Calculated properties

With r2SCAN on HSE06 geometries, we obtain for Mn on Ga's site next to interstitial N in wurtzite GaN (P63mc) (charge -1, spin 2, about Cs symmetry, nucleus: Mn with 5 N at 1.92 to 2.12 Å, part of the defect and with the most spin) (remark: not checked against measurements) a ⁵⁵Mn quadrupole coupling constant C_Q of 29.8 MHz.